Simulation summary

According to HSE06, Pd2 Y1 Zn1 (space group R-3m, No. 166) (remark: doubtful: it includes the strain energy of another functional's geometry) has a relative total energy (Pmma phase taken as zero) of -85.13 meV per atom. According to HSE06, Ge1 Se1 (space group P6<sub>3</sub>/mmc, No. 194) (remark: doubtful: it includes the strain energy of another functional's geometry) has a relative total energy (Pmma phase taken as zero) of 146.1 meV per atom. According to MACE-MPA-0+D3(BJ) (machine-learned potential), LaZrNO2 (space group I212121) has a relative total energy (Pmma phase taken as zero) of -157.5 meV per atom. At the r2SCAN level, FeMn (space group Pm-3m) (remark: doubtful) shows a relative total energy (Pmma phase taken as zero) of -292.4 meV per atom. According to RPA@PBEsol, Co1 Nb1 (space group R-3m, No. 166) (remark: doubtful: it includes the strain energy of another functional's geometry) has a relative total energy (Pmma phase taken as zero) of 327.2 meV per atom. At the SCAN level, Ag1 Au1 Ti2 (space group I4/mmm, No. 139) (remark: doubtful: it includes the strain energy of another functional's geometry) shows a relative total energy (Pmma phase taken as zero) of 90.42 meV per atom. According to HSE06, MoCu (space group Pnma) (remark: doubtful: it includes the strain energy of another functional's geometry) has a relative total energy (Pmma phase taken as zero) of 9.38 meV per atom. At the PET-OMAD-S (machine-learned potential) level, Nb1 Pt1 (space group Pm-3m, No. 221) shows a relative total energy (Pmma phase taken as zero) of 409.4 meV per atom. At the HSE06 level, Ag1 Mo1 (space group Pm-3m, No. 221) (remark: doubtful: it includes the strain energy of another functional's geometry) shows a relative total energy (Pmma phase taken as zero) of 548.6 meV per atom. At the WC level, beta-TiPt (remark: doubtful: it includes the strain energy of another functional's geometry) shows a relative total energy (Pmma phase taken as zero) of 157.8 meV per atom. According to PET-OMAD-S (machine-learned potential), Mo1 Pd1 (space group Pm-3m, No. 221) has a relative total energy (Pmma phase taken as zero) of 475.8 meV per atom.